{"formula": "TiHfCN", "sg": "P4/mmm", "case": "+2% biaxial strain in the (001) plane, other dimensions held", "xc": "PET-MAD-S 1.6 (machine-learned potential)", "wavenumber of the lowest-lying optical phonon at the Brillouin zone centre (negative if imaginary) [cm⁻¹]": 190.6}
{"formula": "Al2AsP", "sg": "P-4m2, #115", "case": "-1.5% uniaxial strain parallel to [001]", "xc": "PBE0@PBE", "calculated lowest direct band-gap energy E_dir [eV]": 2.617}
{"formula": "CdGePAs", "sg": "R3m", "xc": "DFT-PBEsol", "unit cell dimension a [Å]": 4.102, "cell length c [Å]": 19.93, "crystallographic density D_x [g/cc]": 4.991, "mean distance to the closest neighbouring atom [Å]": 2.390, "shortest Cd–neighbor distance in the first coordination shell [Å]": 2.468, "d_max from Cd to its first coordination shell [Å]": 2.694}
{"formula": "insoluble anhydrite (anhydrous calcium sulfate)", "xc": "SevenNet-0 (machine-learned potential)", "formation energy from the elements [eV per atom]": -2.24, "measured": "formation enthalpy -1434.1 kJ/mol (orthorhombic, 298 K)"}
{"formula": "VNbC2", "sg": "P-6m2", "case": "-3% biaxial strain in the (0001) plane", "xc": "DFT-PBEsol", "wavenumber of the lowest-lying optical phonon at the Brillouin zone centre (negative if imaginary) [cm⁻¹]": 205.6}
{"formula": "Ga2AlAs3", "sg": "P3m1, #156", "case": "under biaxial strain of +2.4% in the (0001) plane, other dimensions fixed", "xc": "GLLB-SC", "calculated lowest direct band-gap energy E_dir [eV]": 0.869}
{"formula": "iron digermanide (FeGe2)", "sg": "Fmmm, #69", "case": "+2% (110) biaxial strain", "xc": "DFT-PBEsol", "magnetization M [μB per atom]": 0.00}
{"formula": "Pb3CdS4", "sg": "R-3m", "xc": "PET-OMat-S (machine-learned potential)", "formation energy from the elements [eV per atom]": -0.53}